Computed values

compound & space group & theory & computed onset above band gap [eV] & onset of direct absorption at 10 per μm [eV] & direct absorption at 589 nm [per μm] & efficiency of an ideal solar cell 0.5 μm thick by direct absorption [%] \\
\hline
Cs₂MoBr₂F₄ & I4/mmm, no. 139 & r2SCAN+U+rVV10 shifted to the HSE06 gap & 1.70 & 4.99 & 0.00 & 0.2 \\